Relaxed structures from a DFT study of In on Ga's site next to a vacancy of Ga in Ga2O3 (C2/m); on the Ga site with 4 O at a mean 1.84 Å and the Ga site with 6 O at a mean 2.00 Å

They can include metastable forms, forms that only their symmetry keeps from distorting, and reference structures, such as a clean host or a free molecule. Many lattices were held, and may come from another functional. Learned potentials proposed many of the starting structures, and made any amorphous part.

A supercell with the defect (66 Ga, 1 In and 102 O atoms, charge -1, net moment 2 μB), relaxed in HSE06:
169
Lattice="-3.3507 -4.5598 -11.2842 -1.3888 -12.1593 5.641 -10.8679 6.0797 -5.6454" pbc="T T T"
Ga -13.532 -1.547 -15.251
Ga -13.539 1.499 -15.246
O -13.052 -4.566 -13.503
O -13.059 -1.536 -13.484
O -13.077 1.471 -13.483
Ga -10.165 -3.012 -12.955
Ga -10.173 0.061 -12.935
O -9.2 -1.483 -12.66
O -9.193 -4.541 -12.649
Ga -13.389 -6.086 -12.372
Ga -13.403 -3.049 -12.343
Ga -13.402 -0.023 -12.309
O -11.507 -6.087 -11.673
O -11.511 -3.035 -11.659
O -5.4 -4.565 -11.63
O -11.511 -0.002 -11.638
O -13.56 -7.586 -10.922
O -7.439 -6.086 -10.937
O -13.554 -4.572 -10.933
O -7.452 -3.04 -10.921
O -13.571 -1.533 -10.906
Ga -11.651 -7.635 -10.274
Ga -11.653 -4.509 -10.279
Ga -11.687 -10.633 -10.205
Ga -5.561 -6.093 -10.227
Ga -5.571 -3.053 -10.237
Ga -11.676 -1.51 -10.208
Ga -11.651 1.536 -10.242
O -9.771 -7.589 -9.912
O -3.643 -6.106 -9.917
O -9.771 -4.558 -9.911
O -9.759 -1.492 -9.924
O -9.747 1.578 -9.896
Ga -8.784 -9.12 -9.63
Ga -8.774 -6.072 -9.64
Ga -8.79 -3.018 -9.626
Ga -8.785 0.046 -9.621
O -12.118 -6.072 -9.152
O -12.022 -12.154 -9.073
O -11.966 -9.092 -9.071
O -5.866 -7.625 -9.085
O -5.873 -4.57 -9.074
O -11.961 -3.051 -9.072
O -5.892 -1.529 -9.096
O -11.999 0.009 -9.075
O -12.028 3.017 -9.043
O -8.293 -9.127 -7.873
O -8.168 -6.08 -7.94
O -8.292 -3.032 -7.87
O -8.343 -12.14 -7.846
O -8.327 -0.015 -7.848
Ga -5.433 -13.675 -7.292
Ga -5.444 -10.651 -7.315
Ga -11.544 -8.964 -7.271
Ga -5.435 -7.614 -7.303
Ga -5.427 -4.575 -7.296
Ga -11.535 -3.191 -7.276
Ga -5.46 -1.537 -7.315
Ga -11.549 -0.055 -7.303
Ga -11.549 3.01 -7.285
O -4.442 -12.16 -6.99
O -10.591 -10.569 -7.029
O -4.441 -9.138 -7.023
O -4.443 -6.101 -7.015
O -4.447 -3.047 -7.023
O -10.583 -1.587 -7.025
O -10.574 1.485 -6.995
O -10.574 4.553 -7.005
O -10.511 -7.507 -6.938
O -10.508 -4.65 -6.936
Ga -8.617 -7.574 -6.762
Ga -8.613 -4.584 -6.761
Ga -8.678 -13.657 -6.685
Ga -8.691 -10.613 -6.679
Ga -2.524 -3.094 -6.67
Ga -8.687 -1.545 -6.679
Ga -8.665 1.503 -6.71
O -6.777 -13.677 -6.007
O -6.774 -10.658 -6.016
O -12.907 -9.147 -6.005
O -6.767 -7.621 -6.016
O -6.762 -4.544 -6.01
O -6.782 -1.517 -6.008
O -6.788 1.538 -6.009
O -12.793 -6.082 -5.777
Ga -10.833 -6.081 -5.6
O -8.839 -6.08 -5.436
O -8.837 -12.156 -5.282
O -8.819 -9.135 -5.277
O -2.71 -4.592 -5.264
O -8.814 -3.027 -5.274
O -8.827 -0.004 -5.284
O -8.835 3.039 -5.261
O -2.7 -1.621 -5.235
Ga -6.943 -12.155 -4.599
Ga -6.966 -9.11 -4.611
Ga -7.061 -6.075 -4.593
Ga -6.957 -3.04 -4.608
Ga -6.936 0 -4.612
Ga -6.942 3.044 -4.586
Ga -13.091 -7.59 -4.494
O -5.046 -15.229 -4.311
O -5.055 -9.097 -4.313
O -11.193 -7.517 -4.293
O -5.085 -6.069 -4.281
O -11.197 -4.647 -4.295
O -5.051 -3.041 -4.264
O -11.133 -1.587 -4.256
O -5.017 0.009 -4.283
O -11.145 1.484 -4.268
O -5.017 -12.161 -4.245
Ga -4.064 -13.715 -4.014
Ga -4.06 -10.602 -4.03
Ga -10.177 -8.986 -3.998
Ga -4.084 -7.574 -3.991
Ga -4.073 -4.568 -3.988
Ga -10.174 -3.183 -4.008
Ga -4.055 -1.528 -3.978
Ga -10.167 -0.056 -3.993
O -7.282 -10.635 -3.45
O -7.298 -7.599 -3.437
O -7.305 -4.55 -3.439
O -7.266 -1.506 -3.442
O -7.272 1.521 -3.442
O -3.53 -13.843 -2.286
O -3.538 -10.479 -2.295
O -9.739 -9.116 -2.205
O -3.609 -7.552 -2.223
O -3.606 -4.551 -2.212
O -9.731 -3.063 -2.216
O -3.619 -1.52 -2.201
O -3.62 1.541 -2.194
O -9.631 -6.093 -2.13
Ga -6.843 -10.629 -1.675
Ga -6.828 -7.595 -1.671
Ga -6.823 -4.554 -1.682
Ga -6.811 -1.508 -1.678
O -5.902 -12.163 -1.408
O -5.845 -9.112 -1.377
O -5.849 -6.072 -1.371
O -11.961 -4.567 -1.376
O -5.846 -3.038 -1.362
In -3.797 -12.159 -1.094
Ga -3.925 -3.038 -1.051
Ga -3.926 0.006 -1.053
Ga -3.911 -9.064 -1.048
Ga -10.079 -7.651 -1.003
Ga -3.929 -6.062 -1.047
Ga -10.079 -4.529 -1.02
O -2.037 -9.093 -0.371
O -8.18 -7.578 -0.374
O -2.027 -6.079 -0.368
O -8.173 -4.574 -0.384
O -2.033 -3.049 -0.362
O -4.088 -10.536 0.402
O -4.089 -7.572 0.36
O -10.225 -6.067 0.399
O -4.09 -4.557 0.361
Ga -2.165 -7.625 1.025
Ga -2.188 -4.58 1.041
Ga -2.226 -10.656 1.148
O -6.429 -9.101 1.37
O -6.419 -6.077 1.356
Ga -5.436 -10.621 1.667
Ga -5.423 -7.59 1.66
O -2.556 -9.1 2.234
O -2.521 -6.102 2.192
O -2.703 -12.161 2.313
Ga -2.091 -12.168 4.012
